DFT results

1. Mn₄NiGa₅ in P4/mmm, #123: PET-OMat-S (machine-learned potential) (remark: without LO-TO splitting) highest Γ-point phonon frequency 252 cm⁻¹
2. Li₄RuO₄ in I4/m, #87: GGA-PBEsol (remark: without LO-TO splitting) highest Γ-point phonon frequency 698 cm⁻¹
3. Pb₅SnZnSe₇ in R3m, #160: MACE-MPA-0 (machine-learned potential) (remark: without LO-TO splitting) highest Γ-point phonon frequency 172 cm⁻¹
4. CoPt6Sn in P4/mmm: PET-OMat-S (machine-learned potential) (remark: without LO-TO splitting) highest Γ-point phonon frequency 185 cm⁻¹
5. Rb₂NaNF₆ in Fm-3m, #225: SevenNet-0 (machine-learned potential) (remark: without LO-TO splitting) highest Γ-point phonon frequency 552 cm⁻¹
6. CsLaTa₂O₆ in Fm-3m, #225: GGA-PBEsol (remark: without LO-TO splitting) highest Γ-point phonon frequency 753 cm⁻¹
7. Co₄Mo₃ in I4/mmm, #139: EAM (force field) (remark: doubtful: it relaxed to a cell whose proportions differ from the given one's by over 8%; without LO-TO splitting) highest Γ-point phonon frequency 248 cm⁻¹
8. TiNi₄Ga₃ in I4/mmm, #139: MACE-MPA-0 (machine-learned potential) (remark: without LO-TO splitting) highest Γ-point phonon frequency 232 cm⁻¹